{"compound": "PbBi6Te10", "space_group": "R-3m", "method": "LDA", "computed minimum direct band gap [eV]": 0.276}
{"compound": "In4PO4I", "space_group": "C2/m", "system": "under uniaxial strain of +1% in the [100] direction", "method": "r2SCAN", "average volume per atom [Å³/atom]": 19.0}
{"compound": "TmCoGa3", "space_group": "Cmcm", "method": "PBE", "average volume per atom [Å³/atom]": 17.2}
{"compound": "TaNb2BiO10", "space_group": "P-4", "method": "PBE", "electron effective mass m* [m_0]": 0.46}
{"compound": "PtNiSi2", "space_group": "P4mm", "method": "RPBE", "density of states within about 0.2 eV of the Fermi energy [states/eV per atom]": 0.270, "average Fermi velocity [10⁵ m/s]": 5.534}
{"compound": "Re3S4Cl", "space_group": "P-1", "system": "-1.5% (001) biaxial strain", "method": "PET-OMAD-S+D3(BJ) (machine-learned potential)", "strain energy [meV per atom]": 4.055, "average in-plane stress (tensile positive) [GPa]": -2.474}
{"compound": "HfWO4", "space_group": "C2/m", "method": "HSE06", "computed energy band gap [eV]": 0.00}
{"compound": "HfZr2TiSe8", "space_group": "P-4m2", "method": "PBE", "average volume per atom [Å³/atom]": 23.5}